DFT results

the gas-phase dissociative ionization e⁻ + ZnH(NH2) → Zn(NH2) + H⁺ + 2 e⁻ | ωB97M-V//ωB97X-D3(BJ) (remark: not checked against measurements) | 0 K thermochemical limit for the reaction 16.97 eV
BuNH2 adsorbed on β-Si3N4(0001) with 6.0 F and 6.0 NH per nm², coverage 0.67 per nm², intact | r2SCAN+rVV10 (remark: not checked against measurements) | E$_{ad}$ (negative values indicate attraction to the surface) -0.62 eV
ion-pair dissociation of gaseous CuI into Cu⁺ and I⁻ by electron impact | PBE0-D3(BJ)//ωB97X-D3(BJ) (remark: not checked against measurements) | 0 K thermochemical limit for the reaction 7.78 eV
an intermediate of the gas-phase ligand exchange Rh(CH2CHCH2)3 + AlCl3 → Rh(CH2CHCH2)2Cl + Al(CH2CHCH2)Cl2, singlet, with both the old and the new bonds | ωB97X-D3(BJ) | r(Rh–C) of the scissile bond 2.35 angstrom | MBO of the Rh–C bond that breaks in the reaction 0.72 | r(Al–Cl) of the scissile bond 2.23 angstrom | MBO of the Al–Cl bond that breaks in the reaction 0.72 | Rh–Cl distance (bond formed in the reaction) 2.47 angstrom | Rh-Cl Mayer bond order (bond formed by the reaction) 0.48
zinc-blende InP [F-43m], vacancy of In, charge -1, spin 1, about C2v symmetry, nucleus: P with 3 In at 2.52 to 2.53 Å, 3.99 Å from the atom with the most spin, mean of 2 alike | HSE06 (remark: a lower, rearranged state exists; the ground state is unsure) | ∫(ρ↑ − ρ↓) dV over the atom's Voronoi cell 0.049 electrons | s-projected spin magnetization within the atom's PAW sphere 0.006 electrons | p-projected spin magnetization within the atom's PAW sphere 0.025 electrons
a-InGaZnO (In:Ga:Zn = 2:2:1), In atom (bonded to 6 O; 3.65 Å from the defect) at interstitial H (charge -1; as a hydroxyl; nearest metals In at 2.6 Å, In at 2.6 Å, In at 2.7 Å, Ga at 2.8 Å and In at 2.8 Å) | LAK on r2SCAN geometries (remark: such values missed their lab check, which had only other elements; a learned potential made the glass; it may ionize in a larger cell; metals trap two of the electrons, and in HSE06 such forms are almost never as stable as charge +1) | quadrupole coupling constant C_Q of ¹¹⁵In 204 MHz
unsupported (100) nanosheet comprising 2 cationic layers of orthorhombic Pca21-ZrO$_2$, polar axis c, in-plane lattice relaxed, with areas as cut, bare | HSE06 on r2SCAN+rVV10 geometries (remark: not checked against measurements; the film left that phase as it relaxed, and what it became depends on the search) | slab energy in excess of the bulk crystal divided by the total area of both surfaces 0.635 J/m2 | energy with respect to the bulk monoclinic (P21/c) phase 572.4 meV per cation | size of the vacuum-level shift from one face to the other 0.00 eV
Ni(iPr-amd)2 adsorbed on Al/Ni-terminated NiAl(110) precovered with 0.6 iPr-amd per nm², 1.64 nm² cell, iPr-amd: N,N'-diisopropylacetamidinate | RPBE//rev-vdW-DF2 (remark: the same calculation in rev-vdW-DF2 missed its lab check on clean surfaces; it binds differently on the clean surface) | shift in adsorption energy vs. the clean surface (positive if weaker) -0.22 eV
thermal AB-cycle ALD of MoSi$_2$ (A = MoBr$_4$, B = Si$_3$H$_8$) on Si-terminated tetragonal MoSi$_2$(112), doses: 10 Pa for 2 s then 100 Pa for 10 s, with 5 s purges | a mean-field microkinetic model on r2SCAN+rVV10//rev-vdW-DF2 (worse than guessing on published processes) (remark: this model missed its lab check; growth from the precursor alone may be false; some by-products' volatility is assumed; saturation is unsure, as dense layers rebuild the surface; a dose's limit may be the assumed depth at some temperatures; near this end, the outcome rests on a by-product's vapour pressure, which is very unsure) | maximum deposition temperature within the ALD window, scanned from 50 to 400 °C 400 °C
an extra Rh atom in hydrogenated amorphous silicon nitride (SiN:H) with 20% H, mean over cells' lowest sites | HSE06 on r2SCAN geometries (remark: not checked against measurements; the glass is a bond-switching model; the guest binds to a flaw of the glass in some cells) | (+/2+) level relative to the valence band maximum 0.75 eV
[Ga(C$_6$H$_5$N$_3$)(OH)(H$_2$O)$_4$]²⁺(aq), octahedral, singlet, ligand bound by 1 ring N, protonated at ring N; ligand, in any protonation state: benzotriazole | ωB97M-V/SMD//B3LYP-D4 with 12 explicit outer waters | net intrinsic atomic orbital charge of the outer-sphere water molecules 0.51 e
clean GaN(10$\bar{1}$0), Cl atom (in ClH2Si; bonded to Si, and to Ga of the surface) of reacted SiH2Cl2 (split into ClH2Si (on Ga and N) and Cl (on Ga)), coverage 1.01 per nm² | HSE06 ΔSCF on r2SCAN+rVV10 geometries (remark: not checked against measurements; other products may be lower) | Cl 2p3/2 core-level shift (CLS) from the line of Cl bound to Si in gas-phase SiH$_2$Cl$_2$ -1.35 eV
gas-phase reaction [GaMe2(OtBu)]2 → 2 GaMe2(OtBu) | PBE0-D3(BJ) (remark: not checked against measurements) | ΔH$_{diss}$(298 K) 194.5 kJ/mol | ΔS$_{rxn}$ at 298 K and 1 bar 237 J/(mol K)
monoclinic hafnium oxide, Ta interstitial defect (Ta$_{\mathrm{i}}$), charge 0, spin 1/2, about C1 symmetry, nucleus: Hf with 7 O at 2.04 to 2.26 Å, 3.78 Å from the atom with the most spin | HSE06 (remark: hardly checked against measurements for such a metal; the orbital term is left out, and may be large; the isotropic part lacks core polarization) | smallest-magnitude principal value of the ¹⁷⁷Hf hyperfine tensor 9.13 MHz | ¹⁷⁷Hf A-tensor eigenvalue of intermediate magnitude 9.28 MHz | ¹⁷⁷Hf HFC principal value A$_{ii}$ (greatest in magnitude) 10.2 MHz
the gas-phase dissociative electron attachment e⁻ + Si2Cl6 → Si(SiCl3)Cl2⁻ + Cl | PBE0-D3(BJ)//ωB97X-D3(BJ) (remark: not checked against measurements) | 0 K thermochemical limit for the reaction 1.48 eV
amorphous ternary oxide containing indium and gallium in a mole ratio of 3 to 1, In atom (with a share of the trapped electrons; neighbours O at 2.12, 2.16, 2.17, 2.20 and 2.47 Å; nearest metal Ga at 2.77 Å; 3.69 Å from the defect) at an O vacancy holding one H (charge -1; as H on metal; the missing O was bonded to 3 In and 1 Ga; nearest metals In at 2.1 Å, Ga at 2.2 Å, In at 2.5 Å, In at 2.7 Å and In at 3.7 Å) | LAK ΔSCF on r2SCAN geometries (remark: not checked against measurements; a learned potential made the glass; it may ionize in a larger cell; metals trap two of the electrons, and in HSE06 such forms are almost never as stable as charge +1; without the cell's charged background, about 0.2 eV higher per unit of positive charge) | indium 3d core-level binding energy minus its mean value in the film without defects -0.68 eV
Al$_3$Ni$_2$ [No. 164], O atoms randomly occupying interstitial sites, 12.0 per 100 lattice sites, begun on the site that a DFT search chose, atoms at rest, averaged over directions | PBEsol + Kubo-Greenwood (remark: not checked against measurements; the interstitials may not be on their most stable site; another site could change it twofold or more; many interstitials left their starting site; not fully relaxed) | residual (zero-temperature) resistivity 138 μΩ·cm | residual resistivity per unit defect concentration 12 μΩ cm per % of sites
adsorbed Al(N(CH$_3$)$_2$)(CH$_3$)$_2$ on the Al-terminated (110) facet of Al$_3$Ti | optB88-vdW//rev-vdW-DF2 (remark: the same calculation in rev-vdW-DF2 missed its lab check on binding energies; some starts fell apart, so it may be short-lived) | harmonic Gibbs free energy of adsorption at 10 Pa and 200 °C -0.14 eV | harmonic Gibbs free energy of adsorption at 10 Pa and 300 °C 0.17 eV | harmonic Gibbs free energy of adsorption at 10 Pa and 400 °C 0.47 eV
reaction H2* → 2 H* on Ru(0001) precovered with 2.0 tmm per nm², 1.02 nm² cell, tmm: trimethylenemethane | r2SCAN+rVV10//rev-vdW-DF2 (remark: the same calculation in rev-vdW-DF2 missed its lab check on clean surfaces' barriers; the top lies below the separated reactants or products) | transition-state energy relative to the adsorbed reactant -0.01 eV | activation energy of the reverse reaction from the separately adsorbed products 0.88 eV | energy of the activated complex relative to the reactant in the gas phase -0.58 eV | E$_{TS}$(covered) − E$_{TS}$(clean), both relative to the gas phase 0.09 eV
KRh2P2 [I4/mmm], r2SCAN structure | PBEsol + Boltzmann transport with a constant mean free path (remark: not checked against measurements) | [ρ(B) − ρ(0)]/ρ(0) (orbital, B ⊥ J, mean of three axes, Bλ = 100 T nm) 0.87 % | [ρ(B) − ρ(0)]/ρ(0) (orbital, B ⊥ J, mean of three axes, Bλ = 1000 T nm) 38 % | orbital Δρ/ρ (B ∥ I, three-axis average, Bℓ = 100 T nm) 0.26 % | orbital Δρ/ρ (B ∥ I, three-axis average, Bℓ = 1000 T nm) 10 %
bare anatase TiO2(101), ordered monolayer of the carboxylic acid C13H26O2 (R-COOH → RCOO* + H*, R = dodecyl, H* on a surface anion), 2.58 molecules per nm², 1 per cell | rev-vdW-DF2 (remark: this kind of calculation missed its lab check; such tilts were far too large) | tail tilt angle θ from the surface normal 63 °
gaseous ZrCl2(NH2), name: amidodichlorozirconium | binary-encounter-Bethe (BEB) theory on Hartree-Fock orbitals with an ωB97M-V threshold (remark: not checked against measurements; Hartree-Fock's electronic state may differ from DFT's) | electron-impact total ionization cross section (TICS) at 50 eV 12.5 Å² | electron-impact total ionization cross section (TICS) at 70 eV 13.0 Å² | electron-impact total ionization cross section (TICS) at 100 eV 12.6 Å² | electron-impact total ionization cross section (TICS) at 200 eV 9.86 Å² | electron-impact total ionization cross section (TICS) at 500 eV 5.73 Å² | electron-impact total ionization cross section (TICS) at 1000 eV 3.46 Å²
fcc Ir(111) / D513 Ni2Al3(11-20) junction, listed from the bottom up, matched at 11:2 surface cells, strained by up to 2.6%, each crystal's close-packed rows turned from the last one's by 2° | r²SCAN (remark: an idealized interface) | lower iridium net Bader charge per unit area -8.4 e/nm² | upper-Ni$_2$Al$_3$ net Bader charge per unit area 8.4 e/nm²
a 6-atom Co cluster on monolayer MoSe2, lowest form found, unreacted with the surface | HSE06+D3(BJ)//r2SCAN+rVV10 (remark: the same calculation in r2SCAN+rVV10 missed its lab check; rests on an intact structure that is metastable against reacting with the surface; the program warned about an electronic state) | E$_{frag}$ (4 + 2 atoms, fragments adsorbed) 1.95 eV
trinickel silicide [No. 221] | r²SCAN (remark: not checked against measurements) | resistivity–mean free path product, constant-λ approximation 24.1 ×10⁻¹⁶ Ω m²
Cu(hfac)2 adsorbed on Al-terminated θ-CuAl2(001) precovered with 1.1 hfac per nm², 1.83 nm² cell, hfac: hexafluoroacetylacetonate | rev-vdW-DF2 (remark: this method missed its lab check on clean surfaces; the surface itself rearranges; the layer rearranges into a higher form than its reference, and a lower one may exist) | adsorption energy, with more negative values meaning stronger binding -5.66 eV
unsupported (001) nanosheet comprising 6 cationic layers of orthorhombic Pca21-Hf$_{0.5}$Zr$_{0.5}$O$_2$, polar axis c, Hf and Zr in alternate planes, with 2 × (OH⁻ added on the positive face and H⁺ added on the negative face) per 26 Å² cell, faces named by its polarization as cut | r2SCAN+rVV10 (remark: not checked against measurements; the film left that phase as it relaxed, and what it became depends on the search) | average bond length of 2-fold coordinated O at the negative polar surface 1.99 angstrom | average partial charge (Bader) of O with cation coordination number 2 at the negative polar surface -1.24 e | average bond length of 3-fold coordinated O at the negative polar surface 2.12 angstrom | average partial charge (Bader) of O with cation coordination number 3 at the negative polar surface -1.32 e | average bond length of OH coordinated to 2 cations on the negatively polarized surface 2.17 angstrom | mean Bader charge of μ_2-OH on the face at the negative end of the polarization -0.68 e
elementary step CH$_3$O* + * → CH$_3$* + O* on TaSi$_2$(10$\bar{1}$2) with Si termination | optB88-vdW//rev-vdW-DF2 (remark: the same calculation in rev-vdW-DF2 missed its lab check; a structure isn't fully relaxed; the surface itself rearranges) | transition-state energy relative to the adsorbed reactant 1.17 eV
alpha-quartz silica [No. 154], Pt on the Si site (Pt$_{\mathrm{Si}}$), charge +1, spin 1/2, about C2 symmetry, nucleus: O with 2 Si at 1.60 to 1.61 Å, 4.27 Å from the atom with the most spin, mean of 2 alike | PBEsol on HSE06 geometries (remark: the ground state is unsure) | ¹⁷O A$_{iso}$ -3.58 MHz | b(¹⁷O) in A∥ = a + 2b -3.65 MHz | eQV_zz/h at the ¹⁷O nucleus -4.72 MHz | ∫(ρ↑ − ρ↓) dV over the atom's Voronoi cell 0.021 electrons
aqueous cleavage of the B-O bond of [B(OH)F2-OSiH3]⁻ (a cluster model of borosilicate glass) by acid hydrolysis with H3O⁺, 3 further explicit waters, etchant at 1 mol/L, dissociative path | PBE0-D3(BJ)/SMD//B3LYP-D4 (remark: this method missed its lab check; rough, as its top isn't a saddle) | Gibbs free energy barrier at 25 °C (largest rise from the reactants or any preceding minimum) 53.1 kJ/mol | log10 k (Eyring, per bond, k in s⁻¹, 25 °C, 1 M etchant) 3.5
gaseous OsOCl2⁺, cation of: dichlorooxoosmium | ωB97M-V//ωB97X-D3(BJ) | spin multiplicity of the ground state 2
otherwise clean silicon (001)-(2×1) surface whose top atomic layer is germanium, reaction SiCl3* → SiCl2* + Cl* (decomposition of an adsorbed fragment; the group's Cl moves to a surface Ge atom that is two bonds from its site, and its Si atom bonds to a surface Ge atom that is two bonds from its site) at the two atoms of one dimer (Ge-SiCl3 and Ge-Cl), 2.36 nm² cell | r2SCAN+rVV10 | d(Cl–Ge) at the TS (bond formed) 2.24 angstrom | d(Si–Ge) at the TS (bond formed) 3.79 angstrom | transition-state interatomic distance of the Si–Cl bond broken in the reaction 3.72 angstrom | lower bound on the magnitude of the imaginary frequency at the transition state 110 1/cm